Task: estimate the optB88-vdW//rev-vdW-DF2 result for the reaction AlH(CH3)2* → Al(CH3)2* + H* on Al-terminated RuAl(100) precovered with 2.5 Me-amd per nm² (1.61 nm² cell, Me-amd: N,N'-dimethylacetamidinate) (remark: the same calculation in rev-vdW-DF2 missed its lab check on clean surfaces' barriers).
Answer: activation barrier from the adsorbed reactant 0.93 eV, reverse activation barrier from the separately adsorbed products 0.34 eV and energy of the transition state relative to the gas-phase reactant -0.86 eV

Task: estimate the r²SCAN+rVV10//rev-vdW-DF2 result for the reaction Si3H8* → SiH3SiH2SiH2* + H* on Si-terminated MnP-type RhSi(011) (axes b < a < c) precovered with 4.4 PF3 per nm² (slab area 1.58 × 10⁻¹⁴ cm² per cell) (remark: the same calculation in rev-vdW-DF2 missed its lab check on clean surfaces' barriers; it may split as it lands; the saddle has no imaginary mode on a rigid slab; the top lies below the separated reactants or products).
Answer: activation barrier from the adsorbed reactant -0.08 eV

Task: estimate the rev-vdW-DF2 result for the reaction cyclo[C(CH3)(CHC(CH3)(O))OSi]* → SiOC(CH3)(CHC(CH3)(O))* on Rh(100) (remark: this method missed its lab check; further bonds break past the saddle).
Answer: activation barrier from the adsorbed reactant 1.32 eV

Task: estimate the rev-vdW-DF2 result for the reaction Ru(Me-amd)2(CO)2* → Ru(CH3NC(CH3)NCH2)(Me-amd)(CO)2* + H* on Ru(0001) precovered with 3.8 NH per nm² (1.59 nm² cell, Me-amd: N,N'-dimethylacetamidinate) (remark: this method missed its lab check on clean surfaces' barriers).
Answer: activation barrier from the adsorbed reactant 0.48 eV and energy of the transition state relative to the gas-phase reactant -3.23 eV

Task: estimate the rev-vdW-DF2 result for the reaction Hf(HCl)CpNCl2* → HfCpNCl2* + HCl* on Hf/N-terminated HfN(100) (remark: this method missed its lab check; an adsorbate's ring lies on the surface, and has nearly left its metal; freeing the products takes more than this barrier; only an estimate, as no saddle converged; a reactant or product has no intact minimum).
Answer: activation barrier from the adsorbed reactant 0.18 eV

Task: estimate the optB88-vdW//rev-vdW-DF2 result for the reaction SiCl4* → SiCl3* + Cl* on Si-terminated NiSi2(111) precovered with 3.5 CH3 per nm² (1.15 nm² cell) (remark: the same calculation in rev-vdW-DF2 missed its lab check on clean surfaces' barriers; the saddle is mainly another motion than the bond's breaking).
Answer: activation barrier from the adsorbed reactant 0.88 eV, reverse activation barrier from the separately adsorbed products 1.78 eV, energy of the transition state relative to the gas-phase reactant 0.28 eV and energy of the transition state less that on the clean surface, both relative to the gas 0.18 eV

Task: estimate the r²SCAN+rVV10//rev-vdW-DF2 result for the reaction AlH(CH3)2* → Al(CH3)2* + H* on Al-terminated θ-CuAl2(001) precovered with 2.2 Me-amd per nm² (1.83 nm² cell, Me-amd: N,N'-dimethylacetamidinate) (remark: the same calculation in rev-vdW-DF2 missed its lab check on clean surfaces' barriers; the layer has a lower arrangement that the search missed).
Answer: activation barrier from the adsorbed reactant 0.70 eV, reverse activation barrier from the separately adsorbed products 0.08 eV and energy of the transition state relative to the gas-phase reactant -1.52 eV

Task: estimate the rev-vdW-DF2 result for the decomposition of SiH2Cl2* to SiHCl2* + H* over silicon-terminated TaSi2(10-12) with preadsorbed iodine (6.5 atoms/nm²) (slab area 1.53 × 10⁻¹⁴ cm² per cell) (remark: this method missed its lab check on clean surfaces' barriers; the surface itself rearranges; an adsorbed state may be short-lived; it may split as it lands; the barrier may be too high, as the path starts above the reactants' lowest state; the layer rearranges into a higher form than its reference, and a lower one may exist; the search may have missed a lower arrangement of the layer).
Answer: activation barrier from the adsorbed reactant 2.68 eV

Task: estimate the r²SCAN+rVV10//rev-vdW-DF2 result for the reaction Al(acac)(CH3)* → Al(acac)* + CH3* on Pt(111) (acac: acetylacetonate) (remark: the same calculation in rev-vdW-DF2 missed its lab check).
Answer: activation barrier from the adsorbed reactant 0.16 eV

Q: What does rev-vdW-DF2 give for the Pt(CH2CHCH2)2* → Pt(CH2CHCH2)(CH2CHCH)* + H* step on PtSi(011) with Si termination, axes b < a < c, and 5.7 I per nm² preadsorbed (slab area 1.58 × 10⁻¹⁴ cm² per cell) (remark: this method missed its lab check on clean surfaces' barriers; the surface itself rearranges; the layer rearranges into a higher form than its reference, and a lower one may exist; an adsorbed state may be short-lived; only an estimate, as no saddle converged)?
A: The activation barrier from the adsorbed reactant is 1.04 eV.

Q: What does optB88-vdW//rev-vdW-DF2 give for the reaction CH3CH2I* → CH3CHI* + H* on Ir(111) precovered with 3.1 acac per nm² (1.61 nm² cell, acac: acetylacetonate) (remark: the same calculation in rev-vdW-DF2 missed its lab check on clean surfaces' barriers; the layer has a lower arrangement that the search missed; the layer rearranges into a higher form than its reference, and a lower one may exist; the search may have missed a lower arrangement of the layer)?
A: The activation barrier from the adsorbed reactant is 2.19 eV and the energy of the transition state relative to the gas-phase reactant is 1.68 eV.

Task: estimate the RPBE//rev-vdW-DF2 result for the dissociation of adsorbed CH2CHCCH into adsorbed CHCHCCH and H on Mo/Si-terminated tetragonal MoSi2(110).
Answer: activation barrier from the adsorbed reactant 0.68 eV and energy of the transition state relative to the gas-phase reactant -1.47 eV

Task: estimate the rev-vdW-DF2 result for the reaction Ni(C2H5)Cl* → Ni(C2H4)Cl* + H* on Al-terminated Ni2Al3(10-11) (remark: this method missed its lab check; the barrier may be too low, as DFT didn't follow the whole path).
Answer: activation barrier from the adsorbed reactant 0.32 eV

Task: estimate the r²SCAN+rVV10//rev-vdW-DF2 result for the reaction TiF4* → TiF3* + F* on Al-terminated γ-TiAl(110) precovered with 6.6 C2H5 per nm² (slab area 1.37 × 10⁻¹⁴ cm² per cell) (remark: the same calculation in rev-vdW-DF2 missed its lab check on clean surfaces' barriers; the surface itself rearranges; the layer rearranges into a higher form than its reference, and a lower one may exist; may include a further rebuilding of the surface; the slab's lower magnetic state isn't used).
Answer: activation barrier from the adsorbed reactant 0.22 eV and energy of the transition state less that on the clean surface, both relative to the gas 1.22 eV

Task: estimate the rev-vdW-DF2 result for the reaction Me-amd* → CH3NC(CH3)NCH2* + H* on Al-terminated NiAl(100) (Me-amd: N,N'-dimethylacetamidinate) (remark: this method missed its lab check).
Answer: activation barrier from the adsorbed reactant 0.69 eV

Task: estimate the r²SCAN+rVV10//rev-vdW-DF2 result for the reaction MoO2(acac)2* → MoO2(acac)* + acac* on Mo(110) precovered with 5.7 CH3 per nm² (1.75 nm² cell, acac: acetylacetonate) (remark: the same calculation in rev-vdW-DF2 missed its lab check on clean surfaces' barriers; only an estimate, as no saddle converged).
Answer: activation barrier from the adsorbed reactant 1.65 eV, energy of the transition state relative to the gas-phase reactant -2.69 eV and energy of the transition state less that on the clean surface, both relative to the gas 3.89 eV

Task: estimate the optB88-vdW//rev-vdW-DF2 result for the dissociation step *CH2NH2 → *CH2 + *NH2 on the (0001) facet of Ti5Si3 terminated by both Si and Ti (remark: the same calculation in rev-vdW-DF2 missed its lab check; the program warned about an electronic state).
Answer: activation barrier from the adsorbed reactant 0.66 eV

Task: estimate the RPBE//rev-vdW-DF2 result for the formation of Mo(CO)5* and NH3* from Mo(NH3)(CO)5* on the Mo/N-terminated (001) facet of β-phase Mo2N (remark: only an estimate, as no saddle converged; further bonds break past the saddle).
Answer: activation barrier from the adsorbed reactant 0.77 eV

Task: estimate the RPBE//rev-vdW-DF2 result for the reaction NiCp(NO)* → Ni(Cp)* + NO* on Ni-terminated δ-Ni2Si(100) (axes b < a < c) (remark: an adsorbate's ring lies on the surface, and has nearly left its metal).
Answer: activation barrier from the adsorbed reactant 0.44 eV

Task: estimate the r²SCAN+rVV10//rev-vdW-DF2 result for the reaction MoH(Cp)* → MoH* + (Cp)* on Si-terminated Mo5Si3(110) (remark: the same calculation in rev-vdW-DF2 missed its lab check; the saddle has no imaginary mode on a rigid slab).
Answer: activation barrier from the adsorbed reactant 2.90 eV

Q: What does rev-vdW-DF2 give for the reaction Ta(CH3)2(NH2)Cl2* → Ta(CH3)2Cl2* + NH2* on N-terminated ε-TaN(10-11) (remark: this method missed its lab check; a bond is so stretched that an adsorbate may be little more than its pieces)?
A: The activation barrier from the adsorbed reactant is 0.31 eV.

Q: What does RPBE//rev-vdW-DF2 give for the surface reaction SiH3Cl(ad) → SiH3(ad) + Cl(ad) on the Si termination of C54-TiSi2(111) in the presence of 15.4 preadsorbed F atoms per nm² (slab area 1.36 × 10⁻¹⁴ cm² per cell) (remark: the surface itself rearranges; the layer rearranges into a lower form than its reference; the layer has a lower arrangement that the search missed; the barrier may be too high, as the path starts above the reactants' lowest state; counts from the reactant's rearranged layer; the top may be too high, as its layer is in a higher form than the reactant's; may include a further rebuilding of the surface)?
A: The activation barrier from the adsorbed reactant is 2.94 eV.

Q: What does RPBE//rev-vdW-DF2 give for the reaction CH2C(CH2)NH2* → CH2C(CH2)NH* + H* on Al/Cu-terminated η2-CuAl(001) (axes b < c < a)?
A: The activation barrier from the adsorbed reactant is 1.23 eV.

Task: estimate the r²SCAN+rVV10//rev-vdW-DF2 result for the reaction Nb(Cp)* → Nb(cyclo[CCHCHCHCH])* + H* on Si-terminated NbSi2(10-12) precovered with 15.6 Si per nm² (slab area 1.53 × 10⁻¹⁴ cm² per cell) (remark: the same calculation in rev-vdW-DF2 missed its lab check on clean surfaces' barriers; the surface itself rearranges; the layer rearranges into a lower form than its reference; an adsorbed state may be short-lived; the layer has a lower arrangement that the search missed; the saddle has no imaginary mode on a rigid slab; counts from the reactant's rearranged layer; the layer is metastable; the barrier may be too low, as DFT didn't follow the whole path; the saddle is mainly another motion than the bond's breaking).
Answer: activation barrier from the adsorbed reactant 1.72 eV